We ran PBE on O6 Si1 Sn2 Zr1 (Amm2) and found that its hole mass (harmonic mean over directions) is 0.495 m_e.
When Cd1 Cu4 Mg3 O8 (Amm2) is calculated with SevenNet-0 (machine-learned potential) (remark: without LO-TO splitting), the highest zone-center phonon frequency is 557 cm⁻¹.